First-principles data

crystal; system; method; remark; lower limit of log10 of the uptake-rate ratio Ru(0001)/SiO2 at 150 °C; lower limit of log10 of the uptake-rate ratio Ru(0001)/SiO2 at 250 °C; lower limit of log10 of the uptake-rate ratio Ru(0001)/SiO2 at 350 °C; upper limit of the common logarithm of the uptake rate on Ru(0001) divided by that on SiO2, 150 °C; upper limit of the common logarithm of the uptake rate on Ru(0001) divided by that on SiO2, 250 °C; upper limit of the common logarithm of the uptake rate on Ru(0001) divided by that on SiO2, 350 °C
Ru(0001) (clean) vs. a-SiO2 (4.1 OH nm⁻²); "initial uptake of RuO4 after the inhibitor iodoethane (100 Pa; a full layer wherever it stays), precursor pressure at the surface 10 Pa"; transition-state theory on optB88-vdW//r²SCAN+rVV10 (no better than guessing on published processes); "r2SCAN+rVV10 missed its lab check on sticking probabilities; first steps on ideal surfaces, not a film's selectivity; one patch of a glass that a learned potential made; the limits are for a further step that takes 1 s or no time; the slab has a lower form; this approach missed its lab check on selectivity; uptake on Ru(0001) may be too high"; 10.1; 9.0; 8.2; 22.2; 21.1; 20.3